DFT results

When Nb₃Mo (No. 123) is calculated with DFT-r2SCAN, the density of states N(E) averaged over approximately EF ± 0.4 eV is 1.101 states/eV per atom.
When Mg₂IrCu₃ (No. 166) is calculated with SevenNet-0 (machine-learned potential), the modulus of rigidity (Hill average) is 39.77 GPa, the Hill Young's modulus EH is 107.5 GPa, the elastic stiffness c11 is 172.0 GPa, the elastic stiffness c12 is 91.78 GPa, the elastic stiffness c13 is 88.05 GPa and the elastic stiffness c33 is 209.9 GPa.
We ran DFT-PBEsol on MnFe2Sn (Fm-3m) (remark: not the ground state) and found that its atomic volume is 12.6 A^3/atom.
When WNi4 (R-3m) (on the lattice of WPd4) is calculated with DFT-PBEsol, the net spin moment is 0.42 Bohr magnetons per atom.
We ran DFT-r2SCAN on HfZrMoRh (P4mm) (at 9 GPa) and found that its unit cell dimension a is 3.239 Å, its cell parameter along the c axis is 6.489 Å, its density is 11.43 g/cm^3, its mean nearest-neighbour (NN) spacing is 2.800 Å, its smallest first-neighbour distance of zirconium is 2.806 Å and its maximum first-shell Zr–neighbour separation r_max is 2.821 Å.
When CsYZnSe3 (Cmcm) is measured, the optical gap is 2.29 eV (orthorhombic, (001) face). We ran DFT-HSE06 on CsYZnSe₃ (No. 63) and found that its theoretical minimum direct energy gap is 3.131 eV.
We ran DFT-r2SCAN on Al₇N₄Sb₃ (No. 160) and found that its lowest Γ-point phonon frequency excluding acoustic modes (imaginary reported as negative) is -32.18 cm⁻¹.
We ran DFT-PBEsol on CaMg₅Se₆ (No. 12) (ε_biax = +0.5% in the (100) plane) and found that its atomic volume is 21.2 A^3/atom.
We ran DFT-HSE06 on TiPd₂ (No. 139) and found that its density of states N(E) averaged over approximately EF ± 0.2 eV is 0.465 states/eV per atom and its mean Fermi velocity ⟨vF⟩ is 3.897 10⁵ m/s.
We ran DD-r2SCANH on Mg₂CdHgTe₄ (No. 156) (ε_biax = -2% in the (0001) plane) and found that its theoretical minimum direct energy gap is 1.552 eV.
We ran GFN1-xTB (tight binding) on 1T-PtS2 (P-3m1) (+2.25% shear strain between [1-100] and [0001]) (remark: doubtful: it relaxed to a cell whose proportions differ from the given one's by over 8%) and found that its strain energy per atom is -48.11 meV/atom and its tangential stress is 1.460 GPa.
We ran HISS on Nb₄WMo₃ (No. 123) and found that its density of states N(E) averaged over approximately EF ± 0.2 eV is 0.595 states/eV per atom.